| Crystal | Symmetry | Case | Functional | Remark | Surface energy [J/m²] | experiment |
|---|---|---|---|---|---|---|
| Cd4CsP3 | R-3m | (11-20) slab, slab thickness = 8.7 Å | PET-OMAD-S (machine-learned potential) | - | 0.44 | - |
| CGe5Si2 | P3m1 | (11-20) slab, slab thickness = 5.6 Å | PET-OMAD-S (machine-learned potential) | doubtful: the cells may differ in a second way, such as a distortion that only some of them made, so their differences needn't come from the stated change | 0.64 | - |
| zinc-blende indium mononitride | - | (110) slab, slab thickness = 7.1 Å | revPBE+D3(BJ) | doubtful: it includes the strain energy of another functional's geometry | 1.70 | - |
| rhombohedral elemental bismuth | - | (11-20) slab, slab thickness = 6.8 Å | PBE+D3(BJ) | doubtful: it includes the strain energy of another functional's geometry | 0.65 | Bi (phase not stated): mean surface energy 0.521 J/m² (512 K, in vacuum or argon) |
| MgCdS2 | P3m1 | (11-20) surface, 4.1 Å film | PET-OMAD-S (machine-learned potential) | - | 0.43 | - |
| WAlAs | I4mm | (110) surface, 7.0 Å film | PBEsol | - | 1.98 | - |
| wurtzite zinc monosulfide | - | (11-20) slab, slab thickness = 9.5 Å | PBEsol | - | 0.48 | - |
| ordered Ga0.5Al0.5P | R3m | (11-20) slab, slab thickness = 5.8 Å | PET-OMAD-S (machine-learned potential) | - | 0.99 | - |